{"formula": "low-density non-crystalline InGaZnO4 (mass density 4.75 g/cm³)", "case": "O atom (bonded to 1 In and 2 Zn at 1.92 to 2.04 Å), undefected host, quenched structure no. 1", "xc": "r2SCAN", "remark": "such values missed their lab check; a learned potential made the glass", "quadrupole coupling C_Q of ¹⁷O [MHz]": -3.75, "field-gradient asymmetry η": 0.76}
{"formula": "Ga2O3 in the amorphous phase", "case": "O atom (bonded to 3 Ga at 1.82 to 1.92 Å) (the higher in coupling of 2 such), undefected host, quenched structure no. 2", "xc": "r2SCAN", "remark": "such values missed their lab check; a learned potential made the glass", "quadrupole coupling C_Q of ¹⁷O [MHz]": 5.20, "field-gradient asymmetry η": 0.65}